Computed values

Compound; System; Theory; Remark; min. O-Cu bond distance [Å]; Maximum O–Cu bond length [Å]; d(O–Si_ads) [Å]
bare (111) face of Cu2O; "surface O atom (bonded to 3 Cu, and to Si of the adsorbate; 0.1 Å above the adsorbate-free surface's top heavy atom) beside reacted Si(nPr)Cl3 (split into C3H7Cl2Si (on Cu and O) and Cl (on Cu)), coverage 0.81 per nm²"; r2SCAN+rVV10; "another termination may be more stable; the surface is metastable, as it has a lower form; includes a rearrangement of the slab; other products may be lower"; 1.94; 2.01; 1.62